Computed values

compound, case, theory, remark, result
N DB with two Si back bonds near the Si3N4/GaN interfaces on the polar faces, "1.8 Å into the amorphous Si3N4 from interface 2, the N face, (000-1), of GaN against Si3N4, total charge 0, reaction: N-H → bare N + H on a nearby anion", r²SCAN + harmonic transition-state theory, one path at one site in one model; only H's modes are counted; no tunnelling; not checked against measurements, H/D KIE for the forward step at 125 °C 3.8; H/D KIE for the forward step at 400 °C 2.4; hydrogen-to-deuterium isotope effect on the backward reaction rate at 125 °C 4.0; hydrogen-to-deuterium isotope effect on the backward reaction rate at 400 °C 2.4
Si dangling bond bonded to two O atoms and one Si atom near the interface between SiO2 and Si(001) in model 2, "0.9 Å into the amorphous SiO2 from interface 1, total charge +1, reaction: Si-H + H on an anion → bare Si + H2", r²SCAN + harmonic transition-state theory, one path at one site in one model; the bonds that change differ from those named; the reactants have a lower arrangement; only H's modes are counted; no tunnelling; the same calculation in HSE06 missed its lab check, H/D KIE for the forward step at 125 °C 3.2; H/D KIE for the forward step at 400 °C 2.1
oxygen vacancy near the a-SiO2/a-InGaZnO4 interface (model 2), "3.4 Å into the amorphous InGaZnO4 from interface 2, total charge +2, reaction: H in the O vacancy + H on a nearby anion → the vacancy + H2", r²SCAN + harmonic transition-state theory, "one path at one site in one model; only H's modes are counted, with one too many at the saddle; no tunnelling; not checked against measurements", H/D KIE for the forward step at 125 °C 1.5; H/D KIE for the forward step at 400 °C 1.1
"dangling bond on a germanium atom with two Ge and one O nearest neighbors, in the vicinity of the Al2O3/Ge(001) interface", "0.9 Å into the Ge from interface 1, the upper (001) face of Ge against Al2O3, total charge +1, reaction: Ge-H + H in a bond of the channel → bare Ge + H2", r²SCAN + harmonic transition-state theory, one path at one site in one model; only H's modes are counted; no tunnelling; not checked against measurements, H/D KIE for the forward step at 125 °C 2.5; H/D KIE for the forward step at 400 °C 1.8
O vacancy in the vicinity of the a-InGaZn4O7/a-HfO2 interface, "5.4 Å into the amorphous HfO2 from interface 1, total charge +1, reaction: H in the O vacancy → the vacancy + H on a nearby anion", r²SCAN + harmonic transition-state theory, one path at one site in one model; only H's modes are counted; no tunnelling; not checked against measurements, H/D KIE for the forward step at 125 °C 1.8; H/D KIE for the forward step at 400 °C 1.6; hydrogen-to-deuterium isotope effect on the backward reaction rate at 125 °C 5.1; hydrogen-to-deuterium isotope effect on the backward reaction rate at 400 °C 2.7
O vacancy close to the Si(001)/Si4O5N2 interface, "4.7 Å into the amorphous Si4O5N2 from interface 1, total charge +1, reaction: among the atoms of Si-H-Si, a step that breaks Si-H and forms N-H", r²SCAN + harmonic transition-state theory, one path at one site in one model; a more direct path may be much lower; only H's modes are counted; no tunnelling; not checked against measurements, H/D KIE for the forward step at 125 °C 2.2; H/D KIE for the forward step at 400 °C 1.8
Si dangling bond (two Si and one O back bonds) near the interface of HfO2 on Si(001) with a SiO2 interlayer, "0.6 Å into the Si from interface 1, the upper (001) face of Si against SiO2, total charge 0, reaction: Si-H → bare Si + H in a nearby bond", r²SCAN + harmonic transition-state theory, one path at one site in one model; only H's modes are counted; no tunnelling; the same calculation in HSE06 missed its lab check, H/D KIE for the forward step at 125 °C 1.9; H/D KIE for the forward step at 400 °C 1.6
germanium dangling bond back-bonded to three germanium atoms near the interface of HfO2 with Ge(001), "0.7 Å into the Ge from interface 2, the lower (001) face of Ge against HfO2, total charge 0, reaction: Ge• + H2 → Ge-H + H", r²SCAN + harmonic transition-state theory, "one path at one site in one model; the released atom ends up bonded, not free; an end point may not be fully relaxed; more than one step, with one saddle converged; only H's modes are counted; no tunnelling; not checked against measurements", H/D KIE for the forward step at 125 °C 4.6; H/D KIE for the forward step at 400 °C 2.7
"Ge dangling bond with mixed back-bonding (two Si, one Ge) near SiO2-covered relaxed Si0.75Ge0.25(001)", "0.9 Å into the Si0.75Ge0.25 from interface 1, total charge 0, reaction: Ge• + H2 → Ge-H + H", r²SCAN + harmonic transition-state theory, "one path at one site in one model; the released atom ends up bonded, not free; an end point may not be fully relaxed; only H's modes are counted; no tunnelling; the same calculation in HSE06 missed its lab check", H/D KIE for the forward step at 125 °C 4.0; H/D KIE for the forward step at 400 °C 2.7; hydrogen-to-deuterium isotope effect on the backward reaction rate at 125 °C 2.4; hydrogen-to-deuterium isotope effect on the backward reaction rate at 400 °C 1.8
a Si dangling bond (backed by three O) near the interface of SiO2 on the polar faces of 4H-SiC, "4.6 Å into the amorphous SiO2 from interface 1, the Si face, (0001), of 4H-SiC against SiO2, total charge 0, reaction: Si• + H2 → Si-H + H", r²SCAN + harmonic transition-state theory, one path at one site in one model; only H's modes are counted; no tunnelling; the same calculation in HSE06 missed its lab check, H/D KIE for the forward step at 125 °C 4.9; H/D KIE for the forward step at 400 °C 3.0; hydrogen-to-deuterium isotope effect on the backward reaction rate at 125 °C 2.2; hydrogen-to-deuterium isotope effect on the backward reaction rate at 400 °C 1.8
O vacancy in the vicinity of the a-InGa3Zn2O8/a-HfO2 interface, "2.0 Å into the amorphous HfO2 from interface 1, total charge +2, reaction: H in the O vacancy + H on a nearby anion → the vacancy + H2", r²SCAN + harmonic transition-state theory, one path at one site in one model; only H's modes are counted; no tunnelling; not checked against measurements, H/D KIE for the forward step at 125 °C 3.1; H/D KIE for the forward step at 400 °C 2.1; hydrogen-to-deuterium isotope effect on the backward reaction rate at 125 °C 3.0; hydrogen-to-deuterium isotope effect on the backward reaction rate at 400 °C 2.3
an O vacancy near the interface of amorphous HfO2 on amorphous InGaZnO4, "0.1 Å into the amorphous InGaZnO4 from interface 2, total charge +2, reaction: H in the O vacancy + H on a nearby anion → the vacancy + H2", r²SCAN + harmonic transition-state theory, one path at one site in one model; the reactants have a lower arrangement; only H's modes are counted; no tunnelling; not checked against measurements, H/D KIE for the forward step at 125 °C 2.2; H/D KIE for the forward step at 400 °C 1.8
O vacancy in the vicinity of the a-In3GaZn2O8/a-Al2O3 interface, "5.1 Å into the amorphous Al2O3 from interface 2, total charge +1, reaction: H in the O vacancy → the vacancy + H on a nearby anion", r²SCAN + harmonic transition-state theory, one path at one site in one model; only H's modes are counted; no tunnelling; not checked against measurements, H/D KIE for the forward step at 125 °C 1.9; H/D KIE for the forward step at 400 °C 1.6; hydrogen-to-deuterium isotope effect on the backward reaction rate at 125 °C 4.4; hydrogen-to-deuterium isotope effect on the backward reaction rate at 400 °C 2.5
"Si dangling bond (backed by one Ge, one O and one Si) near the interface of HfO2/SiO2 on Si0.75Ge0.25(001) strained to Si", "0.6 Å into the Si0.75Ge0.25 from interface 1, the upper (001) face of Si0.75Ge0.25 against SiO2, total charge 0, reaction: Si-H + HCl → Si-Cl + H2", r²SCAN + harmonic transition-state theory, "one path at one site in one model; an end point may not be fully relaxed; only H's modes are counted, with one too many at the saddle; no tunnelling; not checked against measurements", H/D KIE for the forward step at 125 °C 1.0; H/D KIE for the forward step at 400 °C 1.0; hydrogen-to-deuterium isotope effect on the backward reaction rate at 125 °C 1.0; hydrogen-to-deuterium isotope effect on the backward reaction rate at 400 °C 1.1
O dangling bond (backed by one Ge) near the interface of GeO2 on Ge(001), "5.0 Å into the amorphous GeO2 from interface 2, total charge 0, reaction: O-H → bare O + H on a nearby anion", r²SCAN + harmonic transition-state theory, one path at one site in one model; only H's modes are counted; no tunnelling; not checked against measurements, H/D KIE for the forward step at 125 °C 3.3; H/D KIE for the forward step at 400 °C 2.3; hydrogen-to-deuterium isotope effect on the backward reaction rate at 125 °C 3.3; hydrogen-to-deuterium isotope effect on the backward reaction rate at 400 °C 2.2
an N dangling bond (backed by two Si) near the interface of Si2N2O on Si(001), "4.6 Å into the amorphous Si2N2O from interface 1, total charge 0, reaction: N-H + H′2 → N-H′ + HH′", r²SCAN + harmonic transition-state theory, "one path at one site in one model; more than one step, with one saddle converged; only H's modes are counted; no tunnelling; not checked against measurements", H/D KIE for the forward step at 125 °C 4.4; H/D KIE for the forward step at 400 °C 3.1; hydrogen-to-deuterium isotope effect on the backward reaction rate at 125 °C 4.4; hydrogen-to-deuterium isotope effect on the backward reaction rate at 400 °C 3.1
a Ga dangling bond (backed by three N) near the interface of SiO2 on the polar faces of Al0.25Ga0.75N, "0.6 Å into the Al0.25Ga0.75N from interface 1, the metal face, (0001), of Al0.25Ga0.75N against SiO2, total charge 0, reaction: among the atoms of Ga• + HF, a step that breaks O-H and forms O-H", r²SCAN + harmonic transition-state theory, "one path at one site in one model; a more direct path may be much lower; more than one step, with one saddle converged; the reactants have a lower arrangement; only H's modes are counted; no tunnelling; not checked against measurements", H/D KIE for the forward step at 125 °C 4.4; H/D KIE for the forward step at 400 °C 2.3
O vacancy in the vicinity of the a-InGaZn4O7/a-Al2O3 interface, "6.4 Å into the amorphous InGaZn4O7 from interface 1, total charge +1, reaction: H in the O vacancy → the vacancy + H on a nearby anion", r²SCAN + harmonic transition-state theory, one path at one site in one model; only H's modes are counted; no tunnelling; not checked against measurements, H/D KIE for the forward step at 125 °C 1.7; H/D KIE for the forward step at 400 °C 1.5
normal O site near the interface of an amorphous HfO2 film on amorphous In2O3, "5.4 Å into the amorphous HfO2 from interface 1, total charge +1, reaction: O-H → H on another O, sought towards the channel's middle", r²SCAN + harmonic transition-state theory, one path at one site in one model; only H's modes are counted; no tunnelling; not checked against measurements, H/D KIE for the forward step at 125 °C 4.0; H/D KIE for the forward step at 400 °C 2.5; hydrogen-to-deuterium isotope effect on the backward reaction rate at 125 °C 3.8; hydrogen-to-deuterium isotope effect on the backward reaction rate at 400 °C 2.4
O vacancy in the vicinity of the a-InGa3Zn2O8/a-Al2O3 interface, "6.7 Å into the amorphous InGa3Zn2O8 from interface 2, total charge +2, reaction: H in the O vacancy + H on a nearby anion → the vacancy + H2", r²SCAN + harmonic transition-state theory, one path at one site in one model; the reactants have a lower arrangement; only H's modes are counted; no tunnelling; not checked against measurements, H/D KIE for the forward step at 125 °C 3.7; H/D KIE for the forward step at 400 °C 2.3
O vacancy in the vicinity of the a-In3GaZn2O8/a-HfO2 interface, "6.0 Å into the amorphous HfO2 from interface 2, total charge +2, reaction: H in the O vacancy + H on a nearby anion → the vacancy + H2", r²SCAN + harmonic transition-state theory, one path at one site in one model; only H's modes are counted; no tunnelling; not checked against measurements, H/D KIE for the forward step at 125 °C 3.7; H/D KIE for the forward step at 400 °C 2.3; hydrogen-to-deuterium isotope effect on the backward reaction rate at 125 °C 2.3; hydrogen-to-deuterium isotope effect on the backward reaction rate at 400 °C 2.1
oxygen vacancy near the a-Al2O3/β-Ga2O3(-201) interface, "1.1 Å into the amorphous Al2O3 from interface 1, total charge +1, reaction: H in the O vacancy → the vacancy + H on a nearby anion", r²SCAN + harmonic transition-state theory, one path at one site in one model; only H's modes are counted; no tunnelling; not checked against measurements, H/D KIE for the forward step at 125 °C 1.8; H/D KIE for the forward step at 400 °C 1.6
normal O site near the interface of an amorphous Al2O3 film on amorphous InGaZnO4, "1.4 Å into the amorphous Al2O3 from interface 2, total charge +1, reaction: among the atoms of O-H, a step that breaks In-O, In-O, In-O, Zn-O, O-Al, O-H, Al-O and Al-O and forms In-O, In-O, In-O, O-Al, O-Al and O-H", r²SCAN + harmonic transition-state theory, one path at one site in one model; a more direct path may be much lower; may include a change elsewhere in the stack; an end point may not be fully relaxed; only H's modes are counted; no tunnelling; not checked against measurements, H/D KIE for the forward step at 125 °C 3.8; H/D KIE for the forward step at 400 °C 2.4
vacant O site near the interface of (001)-oriented monoclinic HfO2 on amorphous SiO2, "1.5 Å into the monoclinic HfO2 from interface 1, total charge +2, reaction: H in the O vacancy + H on a nearby anion → the vacancy + H2", r²SCAN + harmonic transition-state theory, one path at one site in one model; only H's modes are counted; no tunnelling; not checked against measurements, H/D KIE for the forward step at 125 °C 2.2; H/D KIE for the forward step at 400 °C 1.8; hydrogen-to-deuterium isotope effect on the backward reaction rate at 125 °C 1.6; hydrogen-to-deuterium isotope effect on the backward reaction rate at 400 °C 1.7